{"formula": "trigonal BaSbAs(11-20) slab", "sg": "P3m1, no. 156", "case": "9.6 Å thin film", "xc": "r2SCAN", "work function [eV]": 3.49}
{"formula": "NiAu4Cu5", "sg": "P4/mmm", "case": "(101) surface, 11.0 Å film", "xc": "r²SCAN+rVV10", "surface energy [J/m²]": 1.81}